Crystal; System; Theory; Remark; Ligand-uptake reaction energy [eV]
fluorinated α-Al2O3(0001) with 10.2×10¹⁴ F/cm²; reaction Al(CH3COO)* + F* + CH3COOH(g) → Al(CH3COO)2* + HF(g) at a top Al atom (originally bonded to 3 F and 3 O), with surface reconstruction, 1.37 nm² surface cell; RPBE//r²SCAN+rVV10; "not checked against measurements; the surface has many rebuilt forms, and lower ones may exist"; 0.11
SnF4 (001) surface; reaction Sn(CH3COO)3* + F* + CH3COOH(g) → Sn(CH3COO)4* + HF(g) at a top Sn atom (originally bonded to 6 F), A = 1.65 nm² per surface cell; rev-vdW-DF2//r²SCAN+rVV10; not checked against measurements; -0.12
bare CoO(100); reaction Co* + H(Me2amd)(g) → Co(Me2amd)* + H* (on O) (Me2amd = N,N'-dimethylacetamidinate) at a top Co atom (originally bonded to 5 O), 1.42 nm² cell; rev-vdW-DF2//r²SCAN+rVV10; "not checked against measurements; a state may be metastable; its electronic state is in doubt"; -1.43
bare (100) facet of CaO; reaction CaCl2* + TMEDA(g) → CaCl2(TMEDA)* (TMEDA = tetramethylethylenediamine) at a top Ca atom (originally bonded to 5 O), A = 1.37 nm² per surface cell; ωB97M-V//r²SCAN+rVV10; "not checked against measurements; a state may be metastable"; -0.87
clean Sc2O3(111) surface of the bixbyite phase; reaction Sc(OCH3)* + CH3OH(g) → Sc(OCH3)2* + H* (on O) at a top Sc atom (originally bonded to 5 O), A = 1.67 nm² per surface cell; rev-vdW-DF2//r²SCAN+rVV10; "not checked against measurements; a state may be metastable"; -1.24
HfF4 (-111) surface; reaction Hf(OCH3)3* + F* + CH3OH(g) → Hf(OCH3)4* + HF(g) at a top Hf atom (originally bonded to 6 F), A = 1.78 nm² per surface cell; ωB97M-V//r²SCAN+rVV10; "not checked against measurements; a state may be metastable"; 0.41
ScF3(100) at its fivefold site; reaction Sc(tfac)2* + F* + Htfac(g) → Sc(tfac)3* + HF(g) (tfac = trifluoroacetylacetonate) at a top Sc atom (originally bonded to 5 F), 1.62 nm² cell; rev-vdW-DF2//r²SCAN+rVV10; "not checked against measurements; a state may be metastable; crowded by its periodic images; includes a rearrangement of the surface"; 1.59
clean Y2O3(111) surface of the bixbyite phase; reaction YCl3* + PMe3(g) → YCl3(PMe3)* at a top Y atom (originally bonded to 5 O), A = 1.94 nm² per surface cell; RPBE//r²SCAN+rVV10; "not checked against measurements; a state may be metastable"; 0.12
MgF2 (110) surface; reaction Mg(Me2amd)* + F* + H(Me2amd)(g) → Mg(Me2amd)2* + HF(g) (Me2amd = N,N'-dimethylacetamidinate) at a top Mg atom (originally bonded to 5 F), A = 1.58 nm² per surface cell; rev-vdW-DF2//r²SCAN+rVV10; "not checked against measurements; a state may be metastable; crowded by its periodic images"; 1.85
amorphous ZrF4; reaction ZrH2* + F* + H2(g) → ZrH3* + HF(g) at a top Zr atom (originally bonded to 6 F), 1.39 nm² cell; rev-vdW-DF2//r²SCAN+rVV10; "not checked against measurements; one site of one small amorphous model"; 1.81
α-AlF3(01-12), six-coordinated site; reaction Al* + F* + iPrOH(g) → Al(OiPr)* + HF(g) at a top Al atom (originally bonded to 6 F), A = 1.92 nm² per surface cell; r²SCAN+rVV10; not checked against measurements; -0.09
β-PbF2 (111) surface; reaction Pb(acac)* + F* + Hacac(g) → Pb(acac)2* + HF(g) at a top Pb atom (originally bonded to 7 F), A = 1.35 nm² per surface cell; rev-vdW-DF2//r²SCAN+rVV10; "not checked against measurements; a state may be metastable; may include a rearrangement of the surface"; 0.04